MACE-MPA-0 (machine-learned potential) gives Ga2AlSb3 (Imm2, no. 44) (+3% uniaxial strain parallel to [100]) a lowest zone-center optical phonon frequency (negative if imaginary) of 62.08 cm-1. DFT (PBE) predicts that CdSnF6 (R-3) (+4.5% biaxial strain in the (0001) plane) has a lowest zone-center optical phonon frequency (negative if imaginary) of 50.69 cm-1, a mean electronic dielectric constant ε∞ of 2.183, a mean long-wavelength refractive index of 1.478 and a birefringence (ne − no) of -0.003.